Task: estimate the DFT-r2SCAN result for an O atom (bonded to 1 In and 2 Zn; 2.81 Å from the defect) at an O vacancy holding one H (charge -1; as H on metal; the missing O was bonded to 2 Ga and 1 Zn; nearest metals Zn at 1.7 Å, Ga at 1.7 Å, Ga at 2.9 Å, Ga at 3.5 Å and In at 3.8 Å) in reduced-density amorphous InGaZnO4 (ρ = 4.75 g cm⁻³) (remark: such values missed their lab check; a learned potential made the glass; metals trap two of the electrons, and in HSE06 such forms are almost never as stable as charge +1).
Answer: oxygen-17 quadrupolar coupling C_Q 5.63 MHz and electric field gradient asymmetry parameter 0.12

Task: estimate the LAK on r2SCAN geometries result for an O atom (bonded to 3 In at 2.02 to 2.18 Å) in amorphous indium-zinc oxide (5:1 In:Zn) (pristine, quenched model 1) (remark: such values missed their lab check; a learned potential made the glass).
Answer: oxygen-17 quadrupolar coupling C_Q 4.27 MHz

Task: estimate the LAK on r2SCAN geometries result for an O atom (bonded to 3 In at 2.06 to 2.08 Å) in non-crystalline In2O3 (pristine, quenched model 2) (remark: such values missed their lab check; a learned potential made the glass).
Answer: oxygen-17 quadrupolar coupling C_Q 4.55 MHz

Q: What does DFT-r2SCAN give for an O atom (bonded to 2 Ga and 1 Zn; to 1 In and 2 Ga without the defect; 3.66 Å from the defect) at interstitial H (charge -1; as a hydroxyl; nearest metals Zn at 2.4 Å, Zn at 2.4 Å, In at 2.6 Å, Zn at 2.7 Å and Zn at 2.7 Å) in non-crystalline In–Ga–Zn oxide with [In]:[Ga]:[Zn] = 1:3:6 (remark: such values missed their lab check; a learned potential made the glass; metals trap two of the electrons, and in HSE06 such forms are almost never as stable as charge +1)?
A: The oxygen-17 quadrupolar coupling C_Q is 4.90 MHz and the electric field gradient asymmetry parameter is 0.55.

Q: What does HSE06 on r2SCAN geometries give for an O atom (bonded to 1 Ga and 3 Zn at 1.86 to 2.14 Å) in amorphous gallium-zinc oxide (5:1 Ga:Zn) (pristine, quenched model 2) (remark: such values missed their lab check; a learned potential made the glass)?
A: The oxygen-17 quadrupolar coupling C_Q is 2.53 MHz.

Task: estimate the LAK on r2SCAN geometries result for an O atom (bonded to 1 In and 3 Zn; 3.64 Å from the defect) at interstitial H (charge -1; as a hydroxyl; nearest metals Zn at 2.3 Å, Zn at 2.4 Å, Zn at 2.5 Å, In at 2.8 Å and Zn at 3.0 Å) in amorphous In-Zn oxide (In:Zn = 1:2) (remark: such values missed their lab check; a learned potential made the glass; metals trap two of the electrons, and in HSE06 such forms are almost never as stable as charge +1).
Answer: oxygen-17 quadrupolar coupling C_Q -2.27 MHz

Q: What does HSE06 on r2SCAN geometries give for an O atom (bonded to 2 In, 1 Ga and 1 Zn; to 1 In, 1 Ga and 1 Zn without the defect; 3.12 Å from the defect) at interstitial H (charge +1; as a hydroxyl; nearest metals Ga at 2.4 Å, Zn at 2.5 Å, In at 2.5 Å, Zn at 2.7 Å and In at 2.7 Å) in non-crystalline In–Ga–Zn oxide with [In]:[Ga]:[Zn] = 4:2:3 (remark: such values missed their lab check; a learned potential made the glass)?
A: The oxygen-17 quadrupolar coupling C_Q is 4.91 MHz.

Task: estimate the HSE06 on r2SCAN geometries result for an O atom (bonded to 1 In and 2 Ga; 3.08 Å from the defect) at an O vacancy (charge 0; the missing O was bonded to 1 In and 2 Ga; nearest metals Ga at 1.5 Å, Ga at 1.6 Å, In at 2.3 Å, In at 3.5 Å and Ga at 3.6 Å) in amorphous indium-gallium oxide (1:1 In:Ga) (remark: such values missed their lab check; a learned potential made the glass; includes a lasting rearrangement of the glass).
Answer: oxygen-17 quadrupolar coupling C_Q 5.08 MHz

Q: What does DFT-r2SCAN give for an O atom (bonded to 2 In and 2 Zn at 1.91 to 2.35 Å) in non-crystalline In–Ga–Zn oxide with [In]:[Ga]:[Zn] = 5:1:3 (pristine, quenched model 1) (remark: such values missed their lab check; a learned potential made the glass)?
A: The oxygen-17 quadrupolar coupling C_Q is 3.55 MHz and the electric field gradient asymmetry parameter is 0.46.

Task: estimate the HSE06 on r2SCAN geometries result for an O atom (bonded to 3 Ga; 3.71 Å from the defect) at an O vacancy (charge 0; the missing O was bonded to 3 Ga; nearest metals Ga at 1.3 Å, Ga at 1.7 Å, Ga at 3.0 Å, Ga at 3.2 Å and Ga at 3.3 Å) in non-crystalline Ga2O3 (remark: such values missed their lab check; a learned potential made the glass; includes a lasting rearrangement of the glass).
Answer: oxygen-17 quadrupolar coupling C_Q 6.24 MHz

Task: estimate the HSE06 on r2SCAN geometries result for an O atom (bonded to 2 In and 2 Zn at 1.93 to 2.29 Å) in non-crystalline In–Ga–Zn oxide with [In]:[Ga]:[Zn] = 3:1:2 (pristine, quenched model 3) (remark: such values missed their lab check; a learned potential made the glass).
Answer: oxygen-17 quadrupolar coupling C_Q -1.88 MHz

Q: What does HSE06 on r2SCAN geometries give for an O atom (bonded to 1 In, 1 Ga and 1 Zn at 1.86 to 2.12 Å) in non-crystalline In–Ga–Zn oxide with [In]:[Ga]:[Zn] = 2:1:1 (pristine, quenched model 7) (remark: such values missed their lab check; a learned potential made the glass)?
A: The oxygen-17 quadrupolar coupling C_Q is 3.47 MHz.

Q: What does DFT-r2SCAN give for an O atom (bonded to 2 In and 1 Zn; 2.96 Å from the defect) at interstitial H (charge -1; as H on metal; nearest metals Zn at 1.6 Å, In at 2.1 Å, Ga at 2.7 Å, In at 2.8 Å and In at 3.3 Å) in non-crystalline In–Ga–Zn oxide with [In]:[Ga]:[Zn] = 2:2:1 (remark: such values missed their lab check; a learned potential made the glass; usually not the lowest form at this charge; includes a lasting rearrangement of the glass)?
A: The oxygen-17 quadrupolar coupling C_Q is 4.88 MHz and the electric field gradient asymmetry parameter is 0.38.

Q: What does DFT-r2SCAN give for an O atom (bonded to 2 In and 2 Zn; 3.58 Å from the defect) at interstitial H (charge -1; as a hydroxyl; nearest metals Zn at 2.6 Å, Zn at 2.6 Å, Ga at 2.6 Å, Ga at 2.6 Å and In at 2.9 Å) in non-crystalline In–Ga–Zn oxide with [In]:[Ga]:[Zn] = 1:1:2 (remark: such values missed their lab check; a learned potential made the glass; metals trap two of the electrons, and in HSE06 such forms are almost never as stable as charge +1; includes a lasting rearrangement of the glass)?
A: The oxygen-17 quadrupolar coupling C_Q is 4.03 MHz and the electric field gradient asymmetry parameter is 0.75.

Task: estimate the DFT-r2SCAN result for an O atom (bonded to 2 In and 1 Ga; to 2 In, 1 Ga and 1 Zn without the defect; 3.39 Å from the defect) at an O vacancy holding one H (charge +1; as H on metal; the missing O was bonded to 3 In and 1 Ga; nearest metals In at 2.2 Å, In at 2.3 Å, Zn at 2.8 Å, In at 2.8 Å and Ga at 3.3 Å) in non-crystalline In–Ga–Zn oxide with [In]:[Ga]:[Zn] = 4:1:1 (remark: such values missed their lab check; a learned potential made the glass).
Answer: oxygen-17 quadrupolar coupling C_Q 4.12 MHz and electric field gradient asymmetry parameter 0.16

Q: What does HSE06 on r2SCAN geometries give for an O atom (bonded to 3 In and 1 Zn at 2.00 to 2.39 Å) in amorphous indium-zinc oxide (1:1 In:Zn) (pristine, quenched model 1) (remark: such values missed their lab check; a learned potential made the glass)?
A: The oxygen-17 quadrupolar coupling C_Q is 2.49 MHz.

Q: What does HSE06 on r2SCAN geometries give for an O atom (bonded to 4 In; 2.86 Å from the defect) at interstitial H (charge +1; as a hydroxyl; nearest metals In at 2.6 Å, In at 2.6 Å, In at 2.7 Å, In at 2.8 Å and Zn at 3.5 Å) in non-crystalline In–Ga–Zn oxide with [In]:[Ga]:[Zn] = 5:1:6 (remark: such values missed their lab check; a learned potential made the glass; includes a lasting rearrangement of the glass)?
A: The oxygen-17 quadrupolar coupling C_Q is 4.45 MHz.

Task: estimate the LAK on r2SCAN geometries result for an O atom (bonded to 2 In and 2 Ga; 3.34 Å from the defect) at interstitial H (charge -1; as a hydroxyl; nearest metals Ga at 2.5 Å, In at 2.5 Å, Ga at 2.5 Å, Ga at 2.8 Å and In at 2.9 Å) in amorphous In-Ga oxide (In:Ga = 1:5) (remark: such values missed their lab check; a learned potential made the glass; metals trap two of the electrons, and in HSE06 such forms are almost never as stable as charge +1).
Answer: oxygen-17 quadrupolar coupling C_Q -4.23 MHz

Task: estimate the LAK on r2SCAN geometries result for an O atom (bonded to 1 In, 2 Ga and 1 Zn; 2.80 Å from the defect) at an O vacancy holding one H (charge +1; as H on metal; the missing O was bonded to 2 Ga and 1 Zn; nearest metals Ga at 1.8 Å, Zn at 2.1 Å, Ga at 2.3 Å, Zn at 2.9 Å and In at 3.2 Å) in non-crystalline In–Ga–Zn oxide with [In]:[Ga]:[Zn] = 2:1:2 (remark: such values missed their lab check; a learned potential made the glass).
Answer: oxygen-17 quadrupolar coupling C_Q 2.78 MHz

Q: What does LAK on r2SCAN geometries give for an O atom (bonded to 2 In and 1 Ga; 2.94 Å from the defect) at interstitial H (charge -1; as a hydroxyl; nearest metals In at 2.4 Å, In at 2.5 Å, In at 2.9 Å, Ga at 2.9 Å and Ga at 3.3 Å) in amorphous In-Ga-Zn oxide (In:Ga:Zn = 3:1:1) (remark: such values missed their lab check; a learned potential made the glass; metals trap two of the electrons, and in HSE06 such forms are almost never as stable as charge +1)?
A: The oxygen-17 quadrupolar coupling C_Q is 4.84 MHz.

Task: estimate the DFT-r2SCAN result for an O atom (bonded to 1 In, 1 Ga and 2 Zn at 1.88 to 2.39 Å) in non-crystalline In–Ga–Zn oxide with [In]:[Ga]:[Zn] = 1:2:1 (pristine, quenched model 2) (remark: such values missed their lab check; a learned potential made the glass; the sign means little, as η is near 1).
Answer: oxygen-17 quadrupolar coupling C_Q 2.14 MHz and electric field gradient asymmetry parameter 0.98

Task: estimate the DFT-r2SCAN result for an O atom (bonded to 2 In and 2 Zn; 3.69 Å from the defect) at an O vacancy (charge +2; the missing O was bonded to 3 In and 1 Zn; nearest metals Zn at 1.9 Å, In at 2.1 Å, In at 2.4 Å, In at 2.9 Å and In at 3.3 Å) in amorphous indium-zinc oxide (2:1 In:Zn) (remark: such values missed their lab check; a learned potential made the glass; includes a lasting rearrangement of the glass).
Answer: oxygen-17 quadrupolar coupling C_Q 1.73 MHz and electric field gradient asymmetry parameter 0.79

Q: What does HSE06 on r2SCAN geometries give for an O atom (bonded to 2 In and 2 Zn at 2.02 to 2.30 Å) in amorphous indium-zinc oxide (1:3 In:Zn) (pristine, quenched model 4) (remark: such values missed their lab check; a learned potential made the glass)?
A: The oxygen-17 quadrupolar coupling C_Q is 2.29 MHz.

Q: What does LAK on r2SCAN geometries give for an O atom (bonded to 3 Ga; 3.19 Å from the defect) at an O vacancy holding two H (charge +2; as one H on metal and a hydroxyl; the missing O was bonded to 2 Ga and 2 Zn; nearest metals Ga at 1.8 Å, Zn at 2.6 Å, Zn at 2.9 Å, Ga at 3.0 Å and Zn at 3.1 Å) in amorphous gallium-zinc oxide (1:1 Ga:Zn) (remark: such values missed their lab check; a learned potential made the glass)?
A: The oxygen-17 quadrupolar coupling C_Q is 5.38 MHz.